We ran SevenNet-l3i5 (machine-learned potential) on TaCo₂Al (space group P4/mmm, no. 123) (remark: doubtful: it relaxed to a cell whose proportions differ from the given one's by over 8%) and found that its softest optical mode frequency at q = 0 (negative if unstable) is 114.5 cm⁻¹.